DFT results

DFT-PBEsol predicts that SrScAgTe3 (space group Cmcm) has a lowest zone-center optical phonon frequency (negative if imaginary) of 37.22 cm^-1.

EV93 predicts that HfZr2S3Se3 (space group R3) has a calculated band gap Eg of 0.87 eV.

SOGGA predicts that BaVP2 (space group P4/nmm) (remark: doubtful: it includes the strain energy of another functional's geometry) has a formation energy per atom of -0.77 eV/atom.

optPBE-vdW predicts that TiWCo5RhAl4 (space group Pmmm) has an electronic DOS in a window of about ±0.4 eV centered on the Fermi energy of 0.687 states/eV per atom, a spin polarization around the Fermi energy of 3.22 % and a maximum atom-resolved spin moment of 0.652 μB.

DFT-PBEsol predicts that CrPd5Te (space group P4/mmm) has a calculated band gap Eg of 0.00 eV.

TPSS predicts that Zr2C (space group P-3m1) (on the lattice of Ti2C) has an electronic DOS in a window of about ±0.2 eV centered on the Fermi energy of 0.700 states/eV per atom and an average vF of 3.755 10⁵ m/s.

PBE0 gives LiNbS3 (space group R-3) a calculated band gap Eg of 2.27 eV.

DD-PBE0 predicts that lutetium orthophosphate (LuPO4) (space group I4_1/amd) (on the lattice of LuSbO4) has a calculated band gap Eg of 7.09 eV.

DFT (r2SCAN) gives Hf4TaC5 (space group I4/m) an electronic DOS in a window of about ±0.2 eV centered on the Fermi energy of 0.164 states/eV per atom.

DFT-PBEsol gives Y2ScGaO6 (space group R-3) (on the lattice of Y2ScAlO6) a median of the energy distribution of optical transitions of 8.481 eV.

DFT (r2SCAN) gives TiNi2Si6 (space group P-3m1) (-1% biaxial strain in the (0001) plane) a lattice strain perpendicular to the (0001) planes of 0.564 %.

SevenNet-l3i5 (machine-learned potential) gives AgKMnTe2 (space group I-4m2) a polycrystalline shear modulus in the Voigt-Reuss-Hill approximation of 5.54 GPa, an E_VRH of 15.21 GPa, a maximum phonon frequency at Γ (simulation cell) of 133.4 cm^-1, a Poisson's ratio from the Hill-averaged bulk and shear moduli of 0.373, a longitudinal acoustic velocity (polycrystalline average) of 2.360 km/s and a polycrystalline transverse sound velocity of 1.063 km/s.

MACE-MPA-0+D3(BJ) (machine-learned potential) gives SbCr2AlO6 (space group R3) a lowest zone-center optical phonon frequency (negative if imaginary) of 103.2 cm^-1.

DFT (r2SCAN) gives Zn2SnSiSb4 (space group I-4) a direction-averaged hole mass mh (harmonic mean) of 0.084 m0.

SevenNet-0 (machine-learned potential) gives BaCaScNbO6 (space group R3) a polycrystalline shear modulus in the Voigt-Reuss-Hill approximation of 68.70 GPa, an E_VRH of 175.7 GPa, a C11 of 253.0 GPa, a C12 of 98.94 GPa, a C13 of 79.46 GPa and a C33 of 187.8 GPa.

DFT (r2SCAN) gives In4HgTe3 (space group P2/c) a cell length a of 7.682 Å, a b-axis lattice constant of 8.806 Å, a unit-cell edge length c of 7.543 Å, a density of 7.183 g/cc, a mean nearest-neighbour distance of 3.075 Å and an angle between the a and c axes of the conventional cell of 109.1 deg.

DFT (r2SCAN) gives Zr6AlCrO2 (space group Amm2) (at 8 GPa) an electronic DOS in a window of about ±0.2 eV centered on the Fermi energy of 0.653 states/eV per atom.

hybrid DFT (HSE06) predicts that Na3LiAl4C4 (space group P-6m2) has a formation energy per atom of 0.19 eV/atom.

hybrid DFT (HSE06) predicts that Tl3SbF6 (space group R3) has a calculated band gap Eg of 4.27 eV.

BEEF-vdW gives SnPd2Te3Se3 (space group P3m1) an electronic DOS in a window of about ±0.2 eV centered on the Fermi energy of 0.469 states/eV per atom.

DFT-PBEsol predicts that Hf2Pt2Co2ZnGa (space group P-4m2) (at 4.5 GPa) has a relative change in volume ΔV/V0 of -2.264 %.

PET-MAD-S 1.6 (machine-learned potential) predicts that Cd3ZnS2Te2 (space group Pmm2) has a K0 of 50 GPa.

optB86b-vdW predicts that CoNi5 (space group P4/mmm) (+0.5% biaxial strain in the (001) plane) has an electronic DOS in a window of about ±0.2 eV centered on the Fermi energy of 1.397 states/eV per atom, a spin polarization around the Fermi energy of -76.04 % and a maximum atom-resolved spin moment of 1.657 μB.

hybrid DFT (HSE06) gives BaPt3Cu2 (space group P6/mmm) (-2.4% uniaxial strain along [0001]) a volume per atom of 18.0 Å^3/atom.